compound  space group  system  theory  remark  result  measured
Bi₂HgO₂S₂  P4̄m2, no. 115  -  r2SCAN  -  E_f -0.80 eV atom⁻¹  -
Mn₂Fe₆AuN₉  R3̄m, no. 166  -  r2SCAN  -  magnetic moment 0.00 Bohr magnetons per atom  -
Ir₄Sb₃Te₅  R3, no. 146  -  r2SCAN  -  E_f -0.42 eV atom⁻¹  -
Na3Pd4Sc3Te14  R3m  -  r2SCAN+rVV10  -  mass per unit volume 6.29 g/cm³; decomposition energy (negative if stable) 59 meV per atom; cohesive energy Ec 3.69 eV atom⁻¹; density of states at the Fermi level 0.31 per eV per atom  -
copper(I) oxide (Cu₂O)  Cccm, no. 66  -  r2SCAN+U+rVV10  -  E_f -0.54 eV atom⁻¹  Cu2O (Cu2O type, Pn-3m): formation enthalpy -167 kJ/mol (298 K)
chromium(III) oxychloride (CrOCl)  Pmmn, no. 59  -  r2SCAN+U+rVV10  -  computed band gap 1.87 eV  band gap 3.2 eV
Sc₂TcSi₂  P4/mbm, no. 127  -  r2SCAN  -  magnetic moment 0.00 Bohr magnetons per atom  -
HgCd₃Ta₄O₁₄  C2/m, no. 12  -  HSE06  -  computed direct band gap 3.32 eV; mass per unit volume 8.74 g/cm³; decomposition energy (negative if stable) 39 meV per atom  -
Ca₂SnGe₃O₉  P1̄, no. 2  -  r2SCAN  -  cell volume per atom 14.3 Å³/atom  -
PdGa₅Al₃O₁₄  P1, no. 1  -  DD-r2SCANH with spin-orbit coupling  -  computed band gap 3.94 eV  -
Cs₂Mg₃Te₄  Ibam, no. 72  -  r2SCAN+rVV10  -  E_f -1.23 eV atom⁻¹  -
Ba4OSe3  Pmmn  -  HSE06  -  E_f -2.33 eV atom⁻¹  -
Sr₃Mg₂RuO₃  P4/nmm, no. 129  -  r2SCAN  -  magnetic moment 0.00 Bohr magnetons per atom  -
strontium monogermanide (SrGe)  P2₁2₁2₁, no. 19  temperature: 300  Boltzmann equation in r2SCAN  -  r2SCAN BTE lattice thermal conductivity at 300 K, averaged over x, y and z 1.63 W m-1 K-1; lowest directional κL at 300 K (r2SCAN, phonon BTE) 1.14 W m-1 K-1; ratio of maximum to minimum directional lattice thermal conductivity at 300 K from the Boltzmann transport equation with the r2SCAN functional 1.76; mean relative spectral width of the phonon modes at 300 K from Boltzmann transport theory at the r²SCAN level 1.63 %; off-diagonal fraction κOD/κL at 300 K (BTE, r2SCAN) 10.46 %  -
Mg₁₀Al₃O₄(NH)₂(CN₂)₈F  R3m, no. 160  -  HSE06  -  computed band gap 1.70 eV  -
Li₃Ga₄AsTe₆  R3, no. 146  -  r2SCAN  -  computed band gap 1.45 eV  -
TlB3O5  P212121  -  G0W0 with spin-orbit coupling  -  computed band gap 6.54 eV  -
PdPt₃Bi₄  P3̄m1, no. 164  (112̄0) surface plane, slab: large  RPBE  -  hydrogen adsorption energy calculated with the RPBE functional -0.12 eV; sulfur adsorption energy calculated with the RPBE functional -0.28 eV; RPBE adsorption energy difference E_ads(H) − E_ads(S) 0.16 eV  -
Mn₇Pd₉  I4/mmm, no. 139  (111) surface plane  r2SCAN  on (111), S next to Mn, H to Mn and Pd  r2SCAN final-state (FS) energy of H₂S split into neighbouring adsorbates -1.62 eV  -
SrFe₂Ni₃  P6/mmm, no. 191  -  r2SCAN  -  E_f 0.01 eV atom⁻¹  -
La₆Ac₂O₁₀NF  P2/m, no. 10  -  r2SCAN  -  compression modulus 111 GPa  -
YMg3N3  P-31m  -  r2SCAN  -  magnetic moment 0.00 Bohr magnetons per atom  -
ilmenite cadmium titanium oxide  R3̄, no. 148  -  r2SCAN+U+rVV10  -  compression modulus 176 GPa  CdTiO3 (perovskite, Pnma): bulk modulus 212 GPa (adiabatic aggregate value)
Ba₄Sc₃NpO₁₂  Im3̄m, no. 229  NM calculation  r2SCAN  -  E_f -3.35 eV atom⁻¹  -
Rb₂CaSiO₄  Pca2₁, no. 29  native O interstitial  r2SCAN  -  O–host binding energy for a single guest atom 0.05 eV; volume change on inserting one O atom -18.2 Å^3; Δμ_tot of the cell upon incorporation of a single O atom 0.00 μB  -
Ni3Ga2GeSi3  P3m1  -  r2SCAN  -  G 56 GPa; Young's modulus E 149 GPa  -
NiAs-type aluminum arsenide  P6₃/mmc, no. 194  -  r2SCAN+rVV10  -  compression modulus 95 GPa  bulk modulus 73 GPa (NiAs type, high-pressure phase, extrapolated to zero pressure, EDXD)
NiPd₃S₄  P4₂/m, no. 84  -  HSE06 with spin-orbit coupling  -  computed band gap 1.06 eV  -
La₄Ru  I4₁/amd, no. 141  -  r2SCAN  -  magnetic moment 0.00 Bohr magnetons per atom  -
Sr₂₄HfOsW₆N₃₂  P1, no. 1  (100) surface plane  r2SCAN  may be polar  surface formation energy 0.83 J m-2  -
Ga3AlO6  Pna21  -  r2SCAN (on a learned potential's structures, which DFT didn't relax again where its forces were small, with any size correction from that potential's own relaxations)  here with no correction for the supercell's size  copper interstitial migration energy along the most favorable pathway 0.59 eV  -
Ba₃SrRu₂O₉  P6₃/mmc, no. 194  -  r2SCAN  -  magnetic moment 0.00 Bohr magnetons per atom  -